At the r2SCAN+rVV10 level, the etch step (*CH2)2(*O)SiF + HF(g) + HF(g) → (*CH2)2SiF2 + *OH + HF(g) (HF breaking the Si-O back bond, with a second HF as the proton's relay; CH2 in place of two of the site's O neighbours) on α-cristobalite SiO2(101) surface with 4.9 single silanols/nm² (1.63 nm² supercell) shows a final-state length of the newly formed Si–F bond of 1.61 angstrom and a final-state length of the newly formed O–H bond of 0.97 angstrom.
According to r2SCAN+rVV10 + harmonic transition-state theory on rescaled r2SCAN geometries and vibrations, S migration by the interstitial mechanism in TiC (space group Fm-3m) (at rest S takes a site of C and pushes that atom out, under 1 bar each of H2S and H2, as if the solution stayed dilute and no compound formed) (remark: not checked against measurements; the lowest interstitial has a host atom off its site, which may take a high barrier to reach; in the undisturbed crystal it would dissolve less, bind to vacancies much more strongly and perhaps move faster; a lower path may have been missed; reaching this path from the most stable site may cost more) has a log10 permeability in atoms/(m·s) at 100 °C of -98.9, a log10 permeability in atoms/(m·s) at 400 °C of -46.0 and a log10 permeability in atoms/(m·s) at 800 °C of -21.3.
According to HSE06 on r2SCAN geometries, an O atom (bonded to 2 In, 1 Ga and 1 Zn at 1.87 to 2.36 Å) in amorphous InGaZnO_x (In/Ga/Zn molar ratio 2/1/3) (no defects, quench #4) (remark: such values missed their lab check; a learned potential made the glass) has a nuclear quadrupole coupling constant C_Q of ¹⁷O of 3.18 MHz.
At the optB86b-vdW on r2SCAN geometries level, Ge diffusion by exchange with a vacancy in MoN (space group Pnma) (Mo-site substitution plus Mo vacancy, b < c < a cell convention, element-rich limits at the elemental phases or spontaneous vacancy onset, ignoring other compounds) (remark: the same calculation in r2SCAN missed its lab check; the perfect host can distort, which makes this less sure; a structure wasn't relaxed in its final electronic state; diffusion in real samples may be far faster) shows an activation energy for diffusion including vacancy formation in the molybdenum-rich limit of 3.17 eV and an activation energy for diffusion including vacancy formation in the nitrogen-rich limit of 2.09 eV.